First-principles data

compound & symmetry & system & functional & remark & energy relative to the I4/mcm structure [meV/atom] \\
\hline
orthorhombic LaScO$_3$ & Pnma & - & DFT-PBE & - & -57.36 \\
LaAlO$_3$ & P6$_3$/mmc & - & PET-OMat-S (machine-learned potential) & - & 219.2 \\
SrTaNO$_2$ & Pmc2$_1$ & - & MACE-MPA-0 (machine-learned potential) & - & -51.04 \\
SrHfO$_3$ & P4/mbm & - & SevenNet-0 (machine-learned potential) & - & 3.52 \\
TlSe & P63/mmc & started as NiAs type & MS2 & doubtful: it includes the strain energy of another functional's geometry & 48.49 \\